Computed values

Crystal & Space group & System & Functional & Remark & Result \\
\hline
NiFe$_2$B$_2$ & P4/mbm & - & DFT (PBEsol) & - & a-axis length 5.312 Å; c 2.927 Å; density 7.720 g/cm³; ⟨d$_{NN}$⟩ 2.004 Å \\
Rh$_4$Pt & I4/m & - & optB88-vdW & - & theoretical band gap 0.00 eV \\
TiCs$_2$F$_2$I$_4$ & C2/m & - & HSEsol & - & theoretical band gap 1.82 eV \\
C$_{26}$H$_{10}$N$_4$ & P$\bar{1}$ & P = 6 GPa & r²SCAN+D3(BJ) & - & first-shell C bond distance (max.) 1.442 Å; (V − V$_0$)/V$_0$ -21.12 % \\
W$_7$BaO$_9$ & P4/mmm & - & DFT (r2SCAN) & - & average volume per atom 12.0 Å^3/atom \\
ordered Co$_3$Al$_{2.5}$Ga$_{1.5}$ & Pm & Pm ordering, 75% unlike pairs & DFT (LDA) & - & DOS within ~0.4 eV of E$_F$ 0.709 states/eV per atom \\
Ga$_3$LiCa & I$\bar{4}$m2 & - & DFT (PBEsol) & - & lowest zone-centre optic mode frequency (negative when imaginary) 91.55 cm⁻¹ \\
CoLa$_2$CaO$_6$ & R$\bar{3}$ & - & DFT (r2SCAN) & - & magnetic moment per atom 0.10 μB/atom \\
Ge$_2$Sn$_4$Se$_5$Te & P3m1 & - & DFT (r2SCAN) & - & density 5.808 g/cm³; ⟨d$_{NN}$⟩ 2.817 Å; a-axis length 4.170 Å; c 21.69 Å; mean Ge-site bond distance (CN = 6) 2.946 Å \\
Mo$_2$La$_2$C$_3$ & C2/m & at the lattice parameters of Y$_2$Mo$_2$C$_3$ & TPSS & - & DOS within ~0.2 eV of E$_F$ 0.447 states/eV per atom \\
Sn$_4$PbSe$_5$ & C2/m & -1.2% equibiaxial strain in (001) & DFT (PBEsol) & - & energy relative to the unstrained structure 2.627 meV atom⁻¹; half-trace of the in-plane stress tensor (compression negative) -1.298 GPa \\
Hf2InO & P63/mmc & - & SevenNet-0 (machine-learned potential) & doubtful: it relaxed to a cell whose proportions differ from the given one's by over 8% & average volume per atom 16.5 Å^3/atom \\